DFT results

formula	space group	case	functional	remark	result	observed
Li2SiS3	Cmc21	at 4 GPa	r2SCAN+D3(BJ)	-	min. optical phonon freq. at Γ (imag. as negative) 87.40 cm^-1; direction-averaged optical dielectric constant 4.294; static refractive index n(0) averaged over directions 2.072	-
CuF	I4/mmm	-	r2SCAN+rVV10	-	cell volume per atom 11 A^3/atom	-
As4SiS8	#216	at 2 GPa	r2SCAN	-	calculated minimum direct energy gap 1.949 eV	-
Ni5CuAl4	P4/mmm	-	PBEsol	-	cell volume per atom 12 A^3/atom	-
BaN6 (barium azide)	#11	-	PBEsol	doubtful: two programs disagree under PBEsol	formation energy from the elements -0.3 eV per atom	formation enthalpy -22.3 kJ/mol (monoclinic, 298 K)
Sr3GeO	Imma	-	MACE-MPA-0 (machine-learned potential)	-	bulk modulus B_0 48 GPa	-
In2BiSe	#166	-	PBEsol	-	cell volume per atom 27 A^3/atom	-
ordered Ta0.6Nb0.4	#166	-	PET-OMat-S (machine-learned potential)	-	cell volume per atom 18 A^3/atom	-